Within WC, Ag2HfSSe2 (space group C2/m) is found to have a formation energy per atom of -0.69 eV/atom.